First-principles data

a mean-field microkinetic model on rev-vdW-DF2 (worse than guessing on published processes) gives Ru growth on Ru(0001) by thermal ALD, half-cycle A: RuCl4, half-cycle B: CH3OH (doses: 10 Pa for 2 s then 100 Pa for 10 s, with 5 s purges) (remark: this model missed its lab check; by-products leave only because the model's crowding weakens their binding; unlimited, CVD-like growth from an endless supply of gas; the outcome rests on a by-product's vapour pressure, which is very unsure) a net growth per cycle (GPC) of Ru at 400 °C of 37 atoms/nm².